Simulation summary

We ran r2SCAN on a neutral O vacancy in SiP2O7 (P63/m) (site 2c at 1/3 2/3 0.25, O-rich) and found that its E_f (unrelaxed) is 5.73 eV and its Δμ_tot is 0.0 μB.

When a pair made of a vacant calcium site and the fluorine self-interstitial (Va_Ca–F_i) in cubic CaF2 is calculated with r2SCAN (remark: the host may rearrange around v_Ca(0)), the pair binding energy for Va_Ca^0 + F_i^0 -> (Va_Ca–F_i)^0 (positive if bound) is 0.93 eV.

We ran r2SCAN with HSE06 band edges on Nd on Ti's site in Ti2O(PO4)2 (P-1) (site 2i at 0.28 0.77 0.15, in the growth that favours it most) (remark: further charges may be stable) and found that its formation energy for EF in the middle of the band gap is 2.61 eV.

When a selenium-on-tellurium antisite defect (Se_Te) in Cu2HgSnTe2Se2 (C2) (growth conditions giving the lowest defect formation energy) is calculated with r2SCAN+rVV10 with HSE06 band edges, the defect formation energy of the 0 charge state for EF at the valence band edge is 0.10 eV.

When a randomly mixed alloy of AgInTe0.5Se1.5 (I-42d) is calculated with r2SCAN+rVV10, the average Ag–Te nearest-neighbor distance is 2.77 Å, the average Ag–Se nearest-neighbor distance is 2.64 Å, the average In–Te nearest-neighbor distance is 2.78 Å and the average In–Se nearest-neighbor distance is 2.61 Å.

We ran r2SCAN on a randomly mixed alloy of ScGe0.233Ga0.767 (Cmcm) and found that its heat of formation is -0.7 eV atom⁻¹.

When an antimony-on-germanium substitution (Sb_Ge) in Ag2CdGeTe3Se (Cm) (growth conditions giving the lowest defect formation energy) is calculated with r2SCAN+rVV10 with HSE06 band edges, the formation energy for EF in the middle of the band gap is 1.03 eV.

We ran r2SCAN on the (110) surface of TaH (Cccm) (ending in Ta over TaH2) and found that its electron work function is 4.3 eV.

We ran r2SCAN+rVV10 on a randomly mixed alloy of Pb0.933Ag0.067Se (Fm-3m) and found that its heat of formation is -0.6 eV atom⁻¹.

We ran r2SCAN with HSE06 band edges on a vacant nitrogen site (Va_N) in CaCuN (P42/mmc) and found that its ε(+/0) − Ev is 1.20 eV and its Ec − ε(+/0) is 0.18 eV.

We ran r2SCAN on the (210) surface plane of Ti4O3N (Pm-3m) (outermost layer half a plane of Ti2O2, subsurface Ti2ON) and found that its mean surface stress (fxx + fyy)/2 (tension positive) is 3.2 N/m.

When the (001) surface plane of IrF4 (Fdd2) (outermost layer IrF2, subsurface 2 F, from the bulk band edges) is calculated with HSE06, the electron affinity χ is 5.5 eV.